DFT results

- isolated neutral Mo–Tl atom pair, lowest-energy spin-unrestricted solution found: scalar-relativistic r²SCAN ⟨S²⟩ value at R = 0.9 Å 0.77, ⟨S²⟩ value at R = 1 Å 0.77, ⟨S²⟩ value at R = 1.1 Å 0.77, ⟨S²⟩ value at R = 1.2 Å 0.79, ⟨S²⟩ value at R = 1.3 Å 1.04, ⟨S²⟩ value at R = 1.4 Å 0.83
- isolated neutral Cd–Sb atom pair, lowest-energy spin-unrestricted solution found: scalar-relativistic r²SCAN ⟨S²⟩ value at R = 1.4 Å 0.76, ⟨S²⟩ value at R = 1.5 Å 0.76, ⟨S²⟩ value at R = 1.6 Å 0.76, ⟨S²⟩ value at R = 1.8 Å 0.76, ⟨S²⟩ value at R = 2 Å 0.76, ⟨S²⟩ value at R = 2.2 Å 0.76
- isolated neutral Mn–Cd atom pair, lowest-energy spin-unrestricted solution found: scalar-relativistic r²SCAN ⟨S²⟩ value at R = 0.7 Å 3.75, ⟨S²⟩ value at R = 0.8 Å 3.76, ⟨S²⟩ value at R = 0.9 Å 3.76, ⟨S²⟩ value at R = 1 Å 3.76, ⟨S²⟩ value at R = 1.1 Å 3.78, ⟨S²⟩ value at R = 1.2 Å 3.76
- isolated neutral Be–Zr atom pair, lowest-energy spin-unrestricted solution found: scalar-relativistic r²SCAN ⟨S²⟩ value at R = 1.4 Å 0.00, ⟨S²⟩ value at R = 1.5 Å 0.00, ⟨S²⟩ value at R = 1.6 Å 0.00, ⟨S²⟩ value at R = 1.8 Å 6.27, ⟨S²⟩ value at R = 2 Å 6.28, ⟨S²⟩ value at R = 2.2 Å 6.24